Calculated properties

- aqueous [B(OH)3-F]⁻, before any attack on the bond shown by the dash: ωB97M-V/SMD//B3LYP-D4 B-F Wiberg bond order (bond to the leaving group) 0.63, intrinsic atomic orbital charge on the central B 0.96 e, intrinsic atomic orbital charge on the leaving F -0.58 e, HOMO energy -10.556 eV, LUMO energy (may be a diffuse state) 0.784 eV